Simulation summary

Formula	Space group	Case	Theory	Result
Sc₃Ti₂N₄	C2/m	-	GAM	density of states within about 0.4 eV of the Fermi level 0.396 states/eV per atom
Mn5Si3-type Zr₅Si₃	P6₃/mcm	point defect In_Si, 1 in 12	LDA	density of states within about 0.4 eV of the Fermi level 0.552 states/eV per atom
Mg₂AuIn	P4/mmm	point defect Pb_In, 1 in 8	N12	density of states within about 0.4 eV of the Fermi level 0.354 states/eV per atom
SrMg2Zn9	C2/m	neutral Zn-on-Mg antisite, 36-atom cell	HSE	density of states within about 0.4 eV of the Fermi level 0.252 states/eV per atom
Zr₃Ti₃Ge₂P	P-62m	-	optB86b-vdW	density of states within about 0.4 eV of the Fermi level 0.518 states/eV per atom
W4Mo2C3	Cm	-	HSE	density of states within about 0.4 eV of the Fermi level 0.466 states/eV per atom
HfNiAl₅	P4/mmm	-	r2SCAN-L	density of states within about 0.4 eV of the Fermi level 0.365 states/eV per atom
Sc₂Cu₂Si₃	P2₁/m	-	GGA-PBEsol	density of states within about 0.4 eV of the Fermi level 0.290 states/eV per atom
ScZrP₂	R-3m	neutral point defect Vac_Zr, 52-atom cell	HSE	density of states within about 0.4 eV of the Fermi level 0.245 states/eV per atom
α-Ti	-	point defect Sr_Ti, 5.56% Sr	WC	density of states within about 0.4 eV of the Fermi level 1.372 states/eV per atom
UB₂C	R-3m	point defect N_C, 1 in 6	r²SCAN	density of states within about 0.4 eV of the Fermi level 0.556 states/eV per atom; spin polarisation near the Fermi level 36.93 %; net spin moment of the cell 11.64 μB; largest spin moment on one atom 2.063 μB
Sr₃Pt₄Al₄	I-42m	point defect Zn_Al, 1 in 12	HISS	density of states within about 0.4 eV of the Fermi level 0.352 states/eV per atom